polar orthorhombic (Pca21) Hf0.5Zr0.5O2 with Gd on 6.25% of the cation sites and compensating vacancies on 1.56% of the O sites, (111) film at +1% biaxial strain, one quasi-random Hf15Zr15Gd2O63 cell, uniform polarization reversal with oxygen crossing the cation planes, through Pbcm by r²SCAN+rVV10 (remark: not checked against measurements) -> ferroelectric switching barrier 149.6 meV per formula unit, end-point energy difference of the switching path (final minus initial) at fixed dopant arrangement 1.1 meV per formula unit, ½ΔP on switching, c-axis component 67.4 μC/cm2, spontaneous polarization in the film thickness direction 38.8 μC/cm2
amorphous ZrO2 layer between (001)-oriented TiN electrodes, O atom (bonded to 2 Zr at 1.99 to 2.16 Å and 1 Ti at 2.03 Å; 2.0 Å into the amorphous ZrO2 from the electrode's outer plane) in a stack by LAK ΔSCF on r²SCAN geometries (remark: atoms' shifts narrowly missed their lab check; one small model of the interface; the stack has a lower, rebuilt form; the oxide's binding energies are probably too high) -> XPS binding energy of O 1s with respect to the Fermi level, calibrated to a single experimental line 530.47 eV
vacancy-compensated Ba-doped Pca2₁ Hf0.5Zr0.5O2, Ba on 6.25% of cation sites and vacancies on 3.12% of O sites, mechanically free, single Hf15Zr15Ba2O62 SQS, monodomain, long axis as 1, polarization as 3, sign of P taken from the fluorite reference by r2SCAN (remark: not checked against measurements) -> 33 component of the piezoelectric stress tensor e -1.40 C/m2, 31 component of the piezoelectric stress tensor e -1.80 C/m2, 32 component of the piezoelectric stress tensor e -2.02 C/m2, 15 component of the piezoelectric stress tensor e -0.41 C/m2, 24 component of the piezoelectric stress tensor e 0.48 C/m2
TiCl3(NH3) → TiCl3 + NH3 (gas phase) by CCSD(T)//ωB97X-D3(BJ) (remark: not checked against measurements; some of this molecule's thresholds have a large triples correction) -> bond strength (BDE, 0 K) 1.30 eV
BaPtAs2 (space group Cmcm), DFT-r2SCAN optimised structure, c_0 < a_0 < b_0 by r²SCAN + Boltzmann transport with a constant mean free path (remark: this method missed its lab check; so anisotropic that a polycrystal's value can lie far from the mean) -> ordinary Hall coefficient R_0 at 295 K in a weak field parallel to a (negative for electron-like carriers) -6.30 ×10⁻¹⁰ m³/C, ordinary R_H at 295 K (H ∥ b, low-field limit, negative if electron-like) 1.70 ×10⁻¹⁰ m³/C, weak-field ordinary Hall constant at 295 K for a c-axis field (positive if hole-like) 11.5 ×10⁻¹⁰ m³/C, ordinary Hall coefficient R_0 in the weak-field limit at 295 K, averaged over directions (negative for electron-like carriers) 2.29 ×10⁻¹⁰ m³/C
α-cristobalite SiO2(101) with an F coverage of 4.9 nm⁻², etch step F2(g) → 2 F (near the surface, with no covalent bond to it), with none of the surface's bonds parted, where F isn't free, but shares its unpaired electron with O, 2.0 Å away (the first reaction of F2 near the Si-O back bond of (*O)SiF3; once the site has reacted with 2 HF), lateral cell area of 1.63 nm² by r²SCAN+rVV10 (remark: its electronic state is in doubt) -> zero-point correction to the activation barrier from the adsorbed state -0.04 eV, difference in zero-point vibrational energy between the transition state and the separated reactants -0.01 eV
orthorhombic antipolar HfO2 (space group No. 61, Pbca) containing silicon on 6.25% of its cation sites, 0 GPa, Hf30Si2O64 quasirandom supercell, single configuration by r2SCAN (remark: not checked against measurements) -> theoretical energy band gap (counting any defect levels) 4.42 eV
monoclinic ZrO2, substitutional lanthanum impurity at the zirconium site, charge 0, spin 1/2, about C1 symmetry, nucleus: O with 2 Zr at 2.05 to 2.12 Å, 1 O at 2.10 Å and 1 La at 2.37 Å, with the most spin by r²SCAN on HSE06 geometries (remark: a lower, rearranged state exists) -> e²qQ/h for ¹⁷O -7.43 MHz, Voronoi spin population of the atom 0.463 electrons